Computed values

DFT (LDA) gives intermetallic CrAl$_{3}$ (I4/mmm, tetragonal) (+2% uniaxial strain along [001], other dimensions held) (remark: not the ground state) a total magnetic moment per atom of 0.4 Bohr magnetons per atom.
DFT (r2SCAN) gives YbMn$_{2}$Ge$_{2}$ (ytterbium manganese germanide) (I4/mmm, tetragonal) (-1.6% biaxial strain in the (001) plane) (remark: not the ground state) a unit-cell parameter a of 4.085 Å, a c lattice constant of 10.97 Å, a ρ of 7.766 g cm⁻³, a mean NN distance of 2.647 Å, a minimum first-shell distance around Yb of 3.151 Å and a longest Yb–X distance (X = first-shell neighbor) of 3.420 Å. Measurements on unstrained YbMn2Ge2 (CeAl2Ga2 type, I4/mmm) find a = 4.067, c = 10.871 Å.
DFT (LDA) predicts that Hf2Fe2Ir2TlGa (P-4m2) has a mean density of states in a window of roughly ±0.4 eV centred on E$_{F}$ of 0.500 states/eV per atom.
SCAN+rVV10 predicts that PdZnO2 (R-3m) has a mean density of states in a window of roughly ±0.2 eV centred on E$_{F}$ of 0.653 states/eV per atom and an avg. Fermi velocity v$_{F}$ of 3.856 10⁵ m/s.
DFT (PBEsol) predicts that WTeO6 (Cmmm) (+1.6% biaxial strain in the (100) plane, other dimensions held) has a CBM effective mass of 0.37 m_e.
DFT (r2SCAN) gives Mg3Zn3Se5Te (P3m1) an elastic modulus C$_{33}$ of 97.05 GPa, an elastic modulus C$_{44}$ of 17.77 GPa, a VRH Poisson's ratio of 0.325, a longitudinal sound speed in the polycrystalline material of 4.370 km/s, an isotropic aggregate V$_{S}$ of 2.228 km/s and a Debye temperature (elastic) of 252.7 K.
HSEsol gives a sheet of SnTiS2Se2 (remark: doubtful: this k-mesh is coarse for a metal) a work function of 6.0 eV.
MS0 predicts that intermetallic Ti$_{4}$MnCu$_{3}$ (P4/mmm, tetragonal) (remark: doubtful: it includes the strain energy of another functional's geometry) has a formation enthalpy of -0.2 eV per atom.
DFT (r2SCAN) predicts that intermetallic TiNi$_{3}$Au$_{2}$ (Cmmm, orthorhombic) has a cell volume per atom of 13 Å3/atom.
rVV10 predicts that C$_{22}$H$_{4}$F$_{8}$O$_{2}$ (P-1, triclinic) (at 6 GPa) has a computed band-gap energy of 1.3 eV.
r2SCAN+SOC gives intermetallic HfCrRuAl (F-43m, cubic) (remark: doubtful: the gap is so narrow that the bands may be inverted) a CBM effective mass of 0.40 m_e.
HSE06+D3(BJ) predicts that HgVS$_{2}$ (mercury vanadium sulfide) (Pmc2$_{1}$, orthorhombic) (spins alternating (100) planes) (remark: doubtful: it includes the strain energy of another functional's geometry) has a ΔE with respect to the FM-initialized state of -5.27 meV per V atom.
MACE-MPA-0 (machine-learned potential) predicts that La$_{3}$Zn$_{2}$N$_{3}$P$_{2}$ (I4/mmm, tetragonal) has a shear modulus (VRH average) of 30.91 GPa, a Hill-averaged Young's modulus of 83.26 GPa, an elastic modulus C$_{11}$ of 144.1 GPa, an elastic modulus C$_{12}$ of 58.93 GPa, an elastic modulus C$_{13}$ of 54.11 GPa and an elastic modulus C$_{33}$ of 200.7 GPa.
DFT (PBEsol) gives BaAg$_{2}$TiTeS$_{2}$Se (P1, triclinic) a hole eff. mass (directional harmonic avg.) of 0.652 m_e.
rVV10 gives ordered Hf$_{0.8}$Ti$_{0.2}$S$_{0.2}$Se$_{1.8}$ (P3m1, trigonal) a cell volume per atom of 25 Å3/atom.
WC predicts that intermetallic Nb$_{3}$Ru$_{4}$Sn (R-3m, rhombohedral) (remark: doubtful: the average over energy may be far from the value at the Fermi level itself, and can even change the other way) has a mean density of states in a window of roughly ±0.2 eV centred on E$_{F}$ of 1.210 states/eV per atom.